Computed values

formula & space group & case & method & result \\
\hline
Al₄CO₄(110) & Cmc2₁, #36 & 9.6 Å thick & WC & E_vac − E_VBM 4.16 eV \\
Fe4Si7Ge & Imm2 & - & r²SCAN & incompressibility 145 GPa \\